DFT results

vanadium tetraphosphide [C2/c] ((100) biaxial strain, ε$_{∥}$ = -2.4%, ε$_{⊥}$ = 0) was studied in r2SCAN+rVV10, where its density of states within about 0.2 eV of the Fermi energy equals 0.416 states/eV per atom. Within DFT-LDA, Ta3FeRh2 [P4/mmm] is found to have a density of states within about 0.2 eV of the Fermi energy of 0.985 states/eV per atom. Zr$_{2}$ZnGe [P4/mmm] was studied in r2SCAN meta-GGA, where its density of states within about 0.2 eV of the Fermi energy equals 0.797 states/eV per atom, its Fermi velocity averaged over the Fermi surface equals 3.798 10⁵ m/s, its direction-averaged Drude plasma frequency equals 4.726 eV, its ω$_{p}$ (basal plane) equals 5.341 eV, its ħω_p,c equals 3.151 eV and its orientationally averaged ρλ figure of merit equals 10.51 10⁻¹⁶ Ω m². GaInNAs [Pmn2$_{1}$] ((001) in-plane biaxial strain of -1%) was studied in HSE06 hybrid DFT, where its density of states within about 0.2 eV of the Fermi energy equals 0.011 states/eV per atom, its elastic strain energy equals 1.599 meV per atom and its mean biaxial stress (tension positive) equals -1.386 GPa. Y$_{3}$Rh$_{2}$Ag [P4/mmm] was studied in rev-vdW-DF2, where its density of states within about 0.2 eV of the Fermi energy equals 0.657 states/eV per atom. Sc$_{2}$HfGaC [P4/mmm] was studied in DFT (PBEsol), where its density of states within about 0.2 eV of the Fermi energy equals 0.379 states/eV per atom, its arithmetic mean of the Voigt and Reuss shear moduli equals 98.05 GPa, its E$_{VRH}$ equals 233.0 GPa, its elastic stiffness constant C$_{11}$ equals 272.0 GPa, its elastic stiffness constant C$_{12}$ equals 36.74 GPa and its elastic stiffness constant C$_{13}$ equals 44.69 GPa. Ag$_{2}$Sb [Fm$\bar{3}$m] was studied in WC, where its density of states within about 0.2 eV of the Fermi energy equals 0.388 states/eV per atom and its Fermi velocity averaged over the Fermi surface equals 8.924 10⁵ m/s. Ag$_{2}$Pt$_{5}$ [I4/mmm] was studied in r2SCAN meta-GGA, where its density of states within about 0.2 eV of the Fermi energy equals 1.136 states/eV per atom. Within HSE06 hybrid DFT, CaRh$_{3}$SnGe [P$\bar{6}$m2] (remark: doubtful) is found to have a density of states within about 0.2 eV of the Fermi energy of 0.324 states/eV per atom. Within HSE06 hybrid DFT, Fe2P-type dinickel phosphide is found to have a density of states within about 0.2 eV of the Fermi energy of 0.379 states/eV per atom. HfCu [Pmma] was studied in WC, where its density of states within about 0.2 eV of the Fermi energy equals 1.264 states/eV per atom and its Fermi velocity averaged over the Fermi surface equals 2.324 10⁵ m/s. ZrSnPtTe$_{6}$ [Cm] was studied in r2SCAN+D3(BJ), where its density of states within about 0.2 eV of the Fermi energy equals 0.127 states/eV per atom. Sn$_{3}$S$_{2}$Se$_{2}$Te$_{2}$ [P3m1] was studied in HSE06 hybrid DFT, where its density of states within about 0.2 eV of the Fermi energy equals 0.148 states/eV per atom. Ir2Si [Fm-3m] was studied in DFT (PBEsol), where its density of states within about 0.2 eV of the Fermi energy equals 0.825 states/eV per atom, its Fermi velocity averaged over the Fermi surface equals 6.573 10⁵ m/s, its arithmetic mean of the Voigt and Reuss shear moduli equals 74.59 GPa, its E$_{VRH}$ equals 205.4 GPa, its elastic stiffness constant C$_{11}$ equals 474.0 GPa and its elastic stiffness constant C$_{12}$ equals 179.7 GPa. Within r2SCAN meta-GGA, MgPd5 [Cmmm] (at 4.5 GPa) is found to have a density of states within about 0.2 eV of the Fermi energy of 0.933 states/eV per atom. L12 titanium trialuminide [Pm$\bar{3}$m] was studied in PBEsol+SOC, where its density of states within about 0.2 eV of the Fermi energy equals 0.595 states/eV per atom.